{"formula": "Al2O3 (amorphous)", "case": "one Kr atom", "xc": "r2SCAN on r2SCAN+rVV10 geometries", "remark": "not checked against measurements; a learned potential made the glass; in some cells the gas only turns or shifts at the saddle, or one of the path's saddles is unconfirmed, so the barrier may be too low, or a lower path may be missing, or the top is approximate, as no saddle converged", "median permeation barrier over 5 cells (highest point on the lowest-barrier path through the glass, relative to the free gas) [eV]": 6.81, "5-cell median of the bottleneck energy on the easiest diffusion path through the glass, relative to the most stable site [eV]": 4.68}
{"formula": "hydrogenated amorphous silicon carbonitride (SiCN:H) with 21% H (modelled as Si46N32C26H28)", "case": "one triplet O2 molecule, at one cell's bottleneck, in a ring of 9 Si, 4 C and 5 N atoms, centred 1.37 Å from the nearest atom of the undisturbed glass, closest contact O to H 1.74 Å", "xc": "r2SCAN on r2SCAN+rVV10 geometries", "remark": "not checked against measurements; the glass is a bond-switching model; the search can miss sites where the gas takes an electron or reacts; for the intact gas, which may also react with the glass; another electronic state may be lower", "gas permeation barrier, taken as the maximum insertion energy along the easiest path through the glass with respect to the free gas [eV]": 2.06, "bottleneck energy of the easiest diffusion path through the glass, relative to the most stable site [eV]": 1.85}
{"formula": "fluorosilicate glass (SiOF) with 7% F (modelled as Si36F8O68)", "case": "one He atom, at one cell's bottleneck, in a ring of 9 Si and 9 O atoms, centred 1.73 Å from the nearest atom of the undisturbed glass, closest contact He to F 2.23 Å", "xc": "rev-vdW-DF2 on r2SCAN+rVV10 geometries", "remark": "not checked against measurements; the glass is a bond-switching model", "gas permeation barrier, taken as the maximum insertion energy along the easiest path through the glass with respect to the free gas [eV]": 0.27, "bottleneck energy of the easiest diffusion path through the glass, relative to the most stable site [eV]": 0.33}
{"formula": "low-density SiO2 glass", "case": "one Cl2 molecule, at one cell's bottleneck, in a ring of 9 Si and 9 O atoms, centred 2.82 Å from the nearest atom of the undisturbed glass, closest contact Cl to O 2.96 Å", "xc": "r2SCAN+rVV10", "remark": "not checked against measurements; the glass is a bond-switching model", "gas permeation barrier, taken as the maximum insertion energy along the easiest path through the glass with respect to the free gas [eV]": -0.10, "bottleneck energy of the easiest diffusion path through the glass, relative to the most stable site [eV]": 0.41, "zero-point energy (ZPE) correction to the energy barrier for permeation [eV]": 0.03}
{"formula": "amorphous phosphosilicate with a 1:8 phosphorus-to-silicon atom ratio (represented by Si32P4O74)", "case": "one HCl molecule, at one cell's bottleneck, in a ring of 9 Si, 1 P and 10 O atoms, centred 2.23 Å from the nearest atom of the undisturbed glass, closest contact H to O 2.14 Å", "xc": "r2SCAN on r2SCAN+rVV10 geometries", "remark": "not checked against measurements; the glass is a bond-switching model; for the intact gas, which may also react with the glass", "gas permeation barrier, taken as the maximum insertion energy along the easiest path through the glass with respect to the free gas [eV]": 1.26, "bottleneck energy of the easiest diffusion path through the glass, relative to the most stable site [eV]": 1.36}
{"formula": "a-SiOCN containing 11 at.% H (Si40O40N18C10H14 cell)", "case": "one NO molecule, at one cell's bottleneck, in a ring of 9 Si, 2 C, 4 N and 3 O atoms, centred 1.96 Å from the nearest atom of the undisturbed glass, closest contact N to H 2.33 Å", "xc": "rev-vdW-DF2 on r2SCAN+rVV10 geometries", "remark": "not checked against measurements; the glass is a bond-switching model; the search can miss sites where the gas takes an electron or reacts", "gas permeation barrier, taken as the maximum insertion energy along the easiest path through the glass with respect to the free gas [eV]": 0.88, "bottleneck energy of the easiest diffusion path through the glass, relative to the most stable site [eV]": 1.25}
{"formula": "amorphous Al2SiO5", "case": "one He atom, at one cell's bottleneck, in a ring of 2 Al, 3 Si and 5 O atoms, centred 1.67 Å from the nearest atom of the undisturbed glass, closest contact He to O 2.08 Å", "xc": "r2SCAN+rVV10", "remark": "not checked against measurements; a learned potential made the glass", "gas permeation barrier, taken as the maximum insertion energy along the easiest path through the glass with respect to the free gas [eV]": 0.92, "bottleneck energy of the easiest diffusion path through the glass, relative to the most stable site [eV]": 0.88, "zero-point energy (ZPE) correction to the energy barrier for permeation [eV]": 0.07}
{"formula": "a-SiC:H with 42 at.% H (modeled as Si40C44H60)", "case": "one HCl molecule, at one cell's bottleneck, centred 1.48 Å from the nearest atom of the undisturbed glass, closest contact H to H 0.96 Å", "xc": "r2SCAN+rVV10", "remark": "not checked against measurements; the glass is a bond-switching model; for the intact gas, which may also react with the glass; the gas reacts beyond the saddle", "gas permeation barrier, taken as the maximum insertion energy along the easiest path through the glass with respect to the free gas [eV]": 2.41, "bottleneck energy of the easiest diffusion path through the glass, relative to the most stable site [eV]": 2.17, "zero-point energy (ZPE) correction to the energy barrier for permeation [eV]": 0.04}
{"formula": "a-C:H with 36 at.% H (modeled as C96H54)", "case": "one CO molecule", "xc": "r2SCAN on r2SCAN+rVV10 geometries", "remark": "not checked against measurements; the glass is a bond-switching model; for the intact gas, which may also react with the glass; in some cells a lower path may be missing", "median permeation barrier over 5 cells (highest point on the lowest-barrier path through the glass, relative to the free gas) [eV]": 1.94, "5-cell median of the bottleneck energy on the easiest diffusion path through the glass, relative to the most stable site [eV]": 1.58}
{"formula": "a-SiBCN containing 8 at.% H (Si28B24N54C8H10 cell)", "case": "one H2O molecule, at one cell's bottleneck, centred 1.7 Å from the nearest atom of the undisturbed glass, closest contact O to B 1.63 Å", "xc": "r2SCAN+rVV10", "remark": "not checked against measurements; the glass is a bond-switching model; for the intact gas, which may also react with the glass; the gas only turns or shifts at the saddle", "gas permeation barrier, taken as the maximum insertion energy along the easiest path through the glass with respect to the free gas [eV]": 0.18, "bottleneck energy of the easiest diffusion path through the glass, relative to the most stable site [eV]": 1.44, "zero-point energy (ZPE) correction to the energy barrier for permeation [eV]": 0.13}
{"formula": "carbon-doped oxide (SiCOH) with one CH3 per Si (amorphous Si22C22O33H66 model)", "case": "one Ne atom, at one cell's bottleneck, centred 1.56 Å from the nearest atom of the undisturbed glass, closest contact Ne to H 2.48 Å", "xc": "r2SCAN on r2SCAN+rVV10 geometries", "remark": "not checked against measurements; the glass is a bond-switching model", "gas permeation barrier, taken as the maximum insertion energy along the easiest path through the glass with respect to the free gas [eV]": 0.09, "bottleneck energy of the easiest diffusion path through the glass, relative to the most stable site [eV]": 0.14}
{"formula": "Ga2O3 (amorphous)", "case": "one H2 molecule, at one cell's bottleneck, in a ring of 5 Ga and 5 O atoms, centred 1.58 Å from the nearest atom of the undisturbed glass, closest contact H to O 1.95 Å", "xc": "PBE0-D3(BJ) on r2SCAN+rVV10 geometries", "remark": "not checked against measurements; a learned potential made the glass; bonds of the glass change; for the intact gas, which may also react with the glass", "gas permeation barrier, taken as the maximum insertion energy along the easiest path through the glass with respect to the free gas [eV]": 1.66, "bottleneck energy of the easiest diffusion path through the glass, relative to the most stable site [eV]": 1.80}
{"formula": "hydrogenated amorphous silicon, with 10% H (modelled as H12Si108)", "case": "one HF molecule, at one cell's bottleneck, in a ring of 11 Si atoms, centred 1.46 Å from the nearest atom of the undisturbed glass, closest contact H to H 1.22 Å", "xc": "PBE0-D3(BJ) on r2SCAN+rVV10 geometries", "remark": "not checked against measurements; a learned potential made the glass; for the intact gas, which may also react with the glass; a lower path may be missing", "gas permeation barrier, taken as the maximum insertion energy along the easiest path through the glass with respect to the free gas [eV]": 1.10, "bottleneck energy of the easiest diffusion path through the glass, relative to the most stable site [eV]": 1.26}
{"formula": "amorphous SiOC (9 at.% C, no H, modeled as Si42C10O64)", "case": "one HCl molecule, at one cell's bottleneck, in a ring of 10 Si, 1 C and 9 O atoms, centred 2.32 Å from the nearest atom of the undisturbed glass, closest contact H to O 1.65 Å", "xc": "PBE0-D3(BJ) on r2SCAN+rVV10 geometries", "remark": "not checked against measurements; the glass is a bond-switching model; for the intact gas, which may also react with the glass; the top is approximate, as no saddle converged", "gas permeation barrier, taken as the maximum insertion energy along the easiest path through the glass with respect to the free gas [eV]": 0.63, "bottleneck energy of the easiest diffusion path through the glass, relative to the most stable site [eV]": 1.12}
{"formula": "OSG network (SiCOH) of composition Si30C10O55H30 with a third as many CH3 groups as silicon atoms", "case": "one H2O molecule", "xc": "r2SCAN on r2SCAN+rVV10 geometries", "remark": "not checked against measurements; the glass is a bond-switching model; in some cells one of the path's saddles is unconfirmed, so the barrier may be too low, or a lower path may be missing", "median permeation barrier over 5 cells (highest point on the lowest-barrier path through the glass, relative to the free gas) [eV]": 0.15, "5-cell median of the bottleneck energy on the easiest diffusion path through the glass, relative to the most stable site [eV]": 0.50}
{"formula": "amorphous SiOₓ with x = 1.5 (modelled as Si44O66)", "case": "one H2O molecule, at one cell's bottleneck, in a ring of 7 Si and 5 O atoms, centred 2.29 Å from the nearest atom of the undisturbed glass, closest contact H to O 1.67 Å", "xc": "PBE0-D3(BJ) on r2SCAN+rVV10 geometries", "remark": "not checked against measurements; the glass is a bond-switching model", "gas permeation barrier, taken as the maximum insertion energy along the easiest path through the glass with respect to the free gas [eV]": 0.32, "bottleneck energy of the easiest diffusion path through the glass, relative to the most stable site [eV]": 0.91}